Crystal	Symmetry	System	Theory	Remark	Hole effective mass mh* harmonically averaged over directions [m_e]
C₁₀H₆Tl₂F₄N₄	#12	at 4 gigapascals	N12	doubtful	2.172